compound  method  remark  result
P63/mmc K3P(0001) on P4mm BaTiO3(100)  r2SCAN+rVV10  -  work of separation (WoS) 1.11 J/m^2; closest atomic contact across the interface 2.32 Å; dipole potential step across the interface -2.16 eV
KTaO3/KTa0.5Sb0.5O3 heterostructure, pseudomorphic on GdScO3(001)  a dielectric-dependent hybrid + spin-orbit coupling  -  valence band discontinuity ΔE_v (positive if higher in the first layer) 0.342 eV; calculated E_g(first layer) 3.80 eV; calculated E_g(second layer) 5.16 eV
P4/mmm NbIr(100) on Pa-3 MgSe2(110)  r2SCAN+rVV10 with HSE06 band edges  this method failed a lab check: a barrier's change between two metals on one substrate  electron barrier height 1.16 eV; hole barrier height 1.50 eV
R-3m Sb(0001) on F-43m BN(110)  r2SCAN+rVV10  this method failed a lab check: work of separation  work of separation (WoS) 0.278 J/m^2
bilayer La2TeI2  r2SCAN+rVV10  -  reversible work of separation per unit interface area 0.207 J/m^2; shear stiffness 9.56 GPa/nm; vertical distance between the layers' facing surface atoms 3.32 Å
Al(111)/Nb(100), coincidence cell 3  r2SCAN+rVV10  -  work of separation (WoS) 3.55 J/m^2; closest atomic contact across the interface 2.64 Å; contact potential difference V_CPD 0.436 eV
Pm-3m NiAl(110) on Fm-3m KBr(110), fit 3  r2SCAN+rVV10  -  closest atomic contact across the interface 2.70 Å; dipole potential step across the interface 1.26 eV
Al0.8125Ga0.1875Sb/In0.0625Ga0.9375As0.3125Sb0.6875 heterostructure, pseudomorphic on GaSb(001)  HSE06 + spin-orbit coupling  -  conduction band discontinuity ΔE_c (positive if higher in the second layer) -0.763 eV; valence band discontinuity ΔE_v (positive if higher in the first layer) -0.307 eV; calculated E_g(first layer) 1.37 eV; calculated E_g(second layer) 0.301 eV
SrSnO3(010)/NaBr(100) interface  r2SCAN+rVV10 with HSE06 band edges  -  valence band discontinuity ΔE_v (positive if higher in the film) -0.771 eV; conduction band discontinuity ΔE_c (positive if higher in the film) -2.53 eV
Ti2AlN(0001)/Zr2Si(211), coincidence cell 2  r2SCAN+rVV10  -  work of separation (WoS) 4.03 J/m^2; closest atomic contact across the interface 2.54 Å; contact potential difference V_CPD 0.839 eV
c-BN(110)/BaCO3(101) interface  r2SCAN+rVV10 with HSE06 band edges  -  valence band discontinuity ΔE_v (positive if higher in the film) 1.15 eV; conduction band discontinuity ΔE_c (positive if higher in the film) 0.675 eV
Ti3V on an a-ZrO2 substrate  r2SCAN with HSE06 band edges  a learned potential made the glass; doubtful  hole barrier height 4.17 eV
AlAs0.4375P0.5625/GaAs0.5625P0.4375 on GaAs0.5625P0.4375(001)  HSE06 + spin-orbit coupling  -  conduction band discontinuity ΔE_c (positive if higher in the second layer) 0.519 eV; valence band discontinuity ΔE_v (positive if higher in the first layer) -0.649 eV; calculated E_g(first layer) 2.05 eV; calculated E_g(second layer) 1.92 eV
R-3m RbNdS2(10-14) on Amm2 La4O4Se3(110)  r2SCAN+rVV10  -  work of separation (WoS) 0.738 J/m^2; closest atomic contact across the interface 2.24 Å; dipole potential step across the interface 0.0750 eV
GaSb/In0.1875Al0.0625Ga0.75Sb heterostructure, pseudomorphic on GaSb(001)  HSE06 + spin-orbit coupling  -  conduction band discontinuity ΔE_c (positive if higher in the second layer) -0.0341 eV; valence band discontinuity ΔE_v (positive if higher in the first layer) -0.0408 eV; calculated E_g(first layer) 0.589 eV; calculated E_g(second layer) 0.514 eV
PrAlO3(0001)/rhombohedral Al2O3(01-12) interface  r2SCAN+rVV10 with HSE06 band edges  4f levels left out  valence band discontinuity ΔE_v (positive if higher in the film) -0.969 eV; conduction band discontinuity ΔE_c (positive if higher in the film) -3.72 eV
I4/mmm SrO2(001) on Fm-3m PbTe(100)  r2SCAN+rVV10 with HSE06 band edges  -  valence band discontinuity ΔE_v (positive if higher in the film) -1.65 eV; conduction band discontinuity ΔE_c (positive if higher in the film) 2.67 eV
Ti2InN(0001)/InS(101) stack  r2SCAN+rVV10 with HSE06 band edges  this method failed a lab check: a barrier's change between two metals on one substrate  electron barrier height 0.670 eV; hole barrier height 1.22 eV
Pd(110)/CrN(100) stack  r2SCAN+rVV10 with HSE06 band edges  this method failed a lab check: a barrier's change between two metals on one substrate  electron barrier height 0.439 eV; hole barrier height 1.18 eV
GaAs/In0.25Al0.5Ga0.25As0.1875P0.8125 on In0.25Al0.5Ga0.25As0.1875P0.8125(001)  HSE06 + spin-orbit coupling  -  conduction band discontinuity ΔE_c (positive if higher in the second layer) 0.0490 eV; valence band discontinuity ΔE_v (positive if higher in the first layer) 0.684 eV; calculated E_g(first layer) 1.36 eV; calculated E_g(second layer) 2.09 eV
YCuO2(11-22)/AgAlSe2(101)  r2SCAN+rVV10  -  work of separation (WoS) 1.69 J/m^2; closest atomic contact across the interface 1.75 Å; dipole potential step across the interface -1.17 eV
I4/mmm In(110) on Cmcm InI(111), fit 3  r2SCAN+rVV10  -  closest atomic contact across the interface 3.21 Å; dipole potential step across the interface -0.169 eV
cubic SrZrO3(110)/TiNiSn(110)  r2SCAN+rVV10  -  work of separation (WoS) 2.45 J/m^2; closest atomic contact across the interface 1.83 Å; dipole potential step across the interface -1.26 eV
SrBi2O4(100)/cubic ZnS(110) interface  r2SCAN+rVV10 with HSE06 band edges  -  valence band discontinuity ΔE_v (positive if higher in the film) 0.143 eV; conduction band discontinuity ΔE_c (positive if higher in the film) 0.272 eV